First-principles data

Formula, System, Method, Result
intermediate in the aqueous cleavage of the Ge-Ge bond of GeH(GeH3)2-GeH3 (a cluster model of germanium) by acid hydrolysis with H3O⁺, "3 further explicit waters, etchant at 1 mol/L, dissociative path; at this point: with the bond broken and nothing in its place", ωB97M-V/SMD//B3LYP-D4, Ge–Ge(leaving group) Wiberg bond index 0.18; intrinsic atomic orbital partial charge on the central germanium atom 0.36 e; partial charge on the leaving germanium from intrinsic atomic orbital analysis 0.64 e
the first transition state in the aqueous cleavage of the Ge-Ge bond of Ge(GeH3)(OH)2-GeH3 (a cluster model of germanium) by water, "4 further explicit waters, in pure water, associative path; at this point: Ge-O forms and 2 H transfers", ωB97M-V/SMD//B3LYP-D4, Ge–Ge(leaving group) Wiberg bond index 0.92; intrinsic atomic orbital partial charge on the central germanium atom 0.93 e; partial charge on the leaving germanium from intrinsic atomic orbital analysis 0.23 e; Wiberg bond order of the Ge–O bond being formed 0.39